{"formula": "beta-Si3N4", "case": "nearest-neighbor Ge_Si–C_Si pair, charge state 0", "xc": "r²SCAN", "atoms-in-molecules (AIM) charge of one nitrogen atom 3.1 Å from the defect's center [e]": -2.12, "mean Bader charge on 2 Si atoms at 3.2 Å from the defect centre [e]": 3.10, "mean Bader charge on 2 Si atoms at 3.3 Å from the defect centre [e]": 3.12, "atoms-in-molecules (AIM) charge of one nitrogen atom 3.6 Å from the defect's center [e]": -2.34, "mean Bader charge on 2 Si atoms at 4.2 Å from the defect centre [e]": 3.10}
{"formula": "am-SiO2 with a surface OH concentration of 4.1 per nm²", "case": "N atom (in a molecule with no bond to the surface; bonded to 2 N; accepting an H bond from O) of intact adsorbed benzotriazole, surface coverage 0.69 nm⁻²", "xc": "r2SCAN on r2SCAN+rVV10 geometries", "remark": "one small patch, and a learned potential made the glass; the surface is metastable, as it has a lower form", "N Bader charge (ground state) [e]": -0.10, "final-state partial charge on N from Bader analysis, including the charge of the core hole [e]": -0.38, "number of electrons gained by the adsorbate on core-hole formation from Bader analysis, which overestimates the charge transfer": 0.12}
{"formula": "zincblende GaAs", "case": "nearest-neighbor Si_Ga–N_As pair, charge -1, atom: N with 1 Si at 1.72 Å and 2 Ga at 1.96 to 1.97 Å, part of the defect", "xc": "r²SCAN", "net Bader charge on N in the ground state [e]": -1.73}
{"formula": "Ru(0001) with one hcp-bound O atom per four top-layer Ru atoms (2×2 periodicity)", "case": "N atom (bonded to 2 C and Zr, and to Ru of the surface) of intact adsorbed ZrCp(NMe2)3, surface coverage 0.99 nm⁻²", "xc": "r2SCAN on r2SCAN+rVV10 geometries", "N Bader charge (ground state) [e]": -1.15, "final-state partial charge on N from Bader analysis, including the charge of the core hole [e]": -1.17, "number of electrons gained by the adsorbate on core-hole formation from Bader analysis, which overestimates the charge transfer": 0.62}
{"formula": "bare, unpassivated (110) RuAl", "case": "N atom (bonded to N, and to Ru of the surface) of intact adsorbed N2, surface coverage 1.00 nm⁻²", "xc": "r2SCAN on r2SCAN+rVV10 geometries", "N Bader charge (ground state) [e]": -0.55, "final-state partial charge on N from Bader analysis, including the charge of the core hole [e]": -0.83, "number of electrons gained by the adsorbate on core-hole formation from Bader analysis, which overestimates the charge transfer": 0.91}
{"formula": "bare, unpassivated (10-10) AlN", "case": "N atom (in C2H6N; bonded to 2 C, and to Al of the surface) of reacted SiMe2(NMe2)2 (split into C4H12NSi (on Al and N) and C2H6N (on Al)), surface coverage 1.08 nm⁻²", "xc": "r2SCAN on r2SCAN+rVV10 geometries", "remark": "other products may be lower", "N Bader charge (ground state) [e]": -1.46, "final-state partial charge on N from Bader analysis, including the charge of the core hole [e]": -1.29, "number of electrons gained by the adsorbate on core-hole formation from Bader analysis, which overestimates the charge transfer": 0.16}
{"formula": "F-terminated m-HfO2(-111) (18.3 F nm⁻²)", "case": "N atom (bonded to 2 C, and to Hf of the surface) of intact adsorbed pyridine, surface coverage 0.76 nm⁻²", "xc": "r2SCAN on r2SCAN+rVV10 geometries", "remark": "the surface is metastable, as it has a lower form; a bond of the surface opens", "N Bader charge (ground state) [e]": -1.36, "final-state partial charge on N from Bader analysis, including the charge of the core hole [e]": -1.22, "number of electrons gained by the adsorbate on core-hole formation from Bader analysis, which overestimates the charge transfer": 0.16}
{"formula": "bare Si(100), with buckled dimers (p(2×2))", "case": "N atom (in C2H6N; bonded to 2 C, and to Si of the surface) of the adsorbed product of the step HfCp(NMe2)3 → Hf(C5H5)(NMe2)2* + NMe2*, coverage 0.85 per nm²", "xc": "r2SCAN on r2SCAN+rVV10 geometries", "remark": "the product may have lower forms", "N Bader charge (ground state) [e]": -1.52, "final-state partial charge on N from Bader analysis, including the charge of the core hole [e]": -1.34, "number of electrons gained by the adsorbate on core-hole formation from Bader analysis, which overestimates the charge transfer": 0.19}
{"formula": "bare, unpassivated (0001) surface of the α polymorph of Al2O3", "case": "N atom (in C6H18N3Zr; bonded to 2 C and Zr, and to Al of the surface; one of 2 alike) of reacted ZrCp(NMe2)3 (split into C6H18N3Zr (on Al and O) and C5H5 (on Al)), surface coverage 0.73 nm⁻²", "xc": "r2SCAN on r2SCAN+rVV10 geometries", "remark": "other products may be lower", "N Bader charge (ground state) [e]": -1.45, "final-state partial charge on N from Bader analysis, including the charge of the core hole [e]": -1.30, "number of electrons gained by the adsorbate on core-hole formation from Bader analysis, which overestimates the charge transfer": 0.18, "range of initial-state N 1s core-level shifts among like atoms (max − min) [eV]": 0.06}
{"formula": "gaseous imidazole", "case": "N atom (bonded to 2 C), molecule in isolation", "xc": "r2SCAN on r2SCAN+rVV10 geometries", "N Bader charge (ground state) [e]": -1.24, "final-state partial charge on N from Bader analysis, including the charge of the core hole [e]": -1.10}
{"formula": "wurtzite GaN", "case": "Ca_Ga, charge -1, atom: N with 3 Ga at 1.88 to 1.89 Å and 1 Ca at 2.22 Å, 2.2 Å from the defect", "xc": "r²SCAN", "net Bader charge on N in the ground state [e]": -1.67, "N Bader charge variation ΔQ with respect to the perfect lattice [e]": -0.06}